First-principles data

According to BEEF-vdW, In-site Mg (MgIn) in hexagonal CoIn$_{2}$Zr$_{6}$ [P$\bar{6}$2m, No. 189] (16.7% Mg) has a near-Fermi-level density of states (DOS, window half-width ≈ 0.4 eV) of 1.187 states/eV per atom.
According to SG4, alpha-Sn [Fd-3m] has a near-Fermi-level density of states (DOS, window half-width ≈ 0.4 eV) of 0.092 states/eV per atom.
At the rev-vdW-DF2 level, monoclinic S$_{2}$Se$_{6}$TaW$_{3}$ [Pm, No. 6] shows a near-Fermi-level density of states (DOS, window half-width ≈ 0.4 eV) of 0.284 states/eV per atom.
According to HSE, a neutral vacant Al site (VAl) (site 1 of 2) in monoclinic Ag$_{2}$Al [Cm, No. 8] (36-atom cell) has a near-Fermi-level density of states (DOS, window half-width ≈ 0.4 eV) of 0.246 states/eV per atom.
At the HSE level, a neutral Ge-on-Sc antisite defect (GeSc) (8-fold site) in orthorhombic Ge$_{4}$Sc$_{3}$ [Cmcm, No. 63] (42-atom cell) shows a near-Fermi-level density of states (DOS, window half-width ≈ 0.4 eV) of 0.291 states/eV per atom.
At the r²SCAN level, triclinic Ga$_{4}$Mg$_{3}$Zn [P$\bar{1}$, No. 2] shows a near-Fermi-level density of states (DOS, window half-width ≈ 0.4 eV) of 0.322 states/eV per atom.
At the r²SCAN+D4 level, a neutral In vacancy in Sr5Ag2In [Fmmm] (32-atom cell) shows a near-Fermi-level density of states (DOS, window half-width ≈ 0.4 eV) of 0.749 states/eV per atom.
At the LDA level, cubic NTi$_{3}$Zn$_{3}$ [Fd$\bar{3}$m, No. 227] shows a near-Fermi-level density of states (DOS, window half-width ≈ 0.4 eV) of 0.741 states/eV per atom.
According to HSE12s, cubic BaLi$_{3}$Nb$_{4}$O$_{12}$ [Im$\bar{3}$, No. 204] has a near-Fermi-level density of states (DOS, window half-width ≈ 0.4 eV) of 0.130 states/eV per atom.
According to mBEEF, a neutral La vacancy (next to 8 La and 4 Sn) in La6SnGe [P4/mmm] (32-atom cell) has a near-Fermi-level density of states (DOS, window half-width ≈ 0.4 eV) of 1.151 states/eV per atom.
According to HSE, tetragonal Al$_{2}$TiV [I4/mmm, No. 139] has a near-Fermi-level density of states (DOS, window half-width ≈ 0.4 eV) of 0.441 states/eV per atom.
According to WC, A15 Nb3Ga [Pm-3n] has a near-Fermi-level density of states (DOS, window half-width ≈ 0.4 eV) of 1.295 states/eV per atom.
At the GGA-PBEsol level, NbMoCuAl3 [P63mc] shows a near-Fermi-level density of states (DOS, window half-width ≈ 0.4 eV) of 0.368 states/eV per atom and an alloy formation enthalpy from the P63/mmc parent compounds Nb$_{2}$CuAl$_{3}$ and Mo$_{2}$CuAl$_{3}$ of -16.85 meV per atom.
At the HSE level, TaAsSe [Immm] shows a near-Fermi-level density of states (DOS, window half-width ≈ 0.4 eV) of 0.311 states/eV per atom.
At the HISS level, Ca substituting for Mg (next to 3 Al, 3 Ir, 4 Mg and 1 Pt) in Mg4IrPtAl2 [P-6m2] (1 in 16) shows a near-Fermi-level density of states (DOS, window half-width ≈ 0.4 eV) of 0.354 states/eV per atom.
At the HSE level, a neutral vanadium self-interstitial in rhombohedral Ga$_{3}$VZn$_{3}$ [R$\bar{3}$m, No. 166] (28-atom cell) shows a near-Fermi-level density of states (DOS, window half-width ≈ 0.4 eV) of 0.259 states/eV per atom.